Calculated properties

HSE06 predicts that an N vacancy near the heterointerface of Al0.5Ga0.5N grown pseudomorphically on GaN(0001) (6.1 Å into the Al0.5Ga0.5N from interface 1, the Ga face, (0001), of GaN against Al0.5Ga0.5N, at a site bonded to 2 Al + 2 Ga) (remark: one site in one model; a metastable level; this method missed its lab check) has a vertical charge transition level above the GaN VBM (charge +2 → +1) of 1.58 eV, a lattice relaxation energy following the vertical +2 → +1 transition of 1.06 eV and a mass-weighted displacement ΔQ between charge states +2 and +1 of 3.7 amu^½ Å.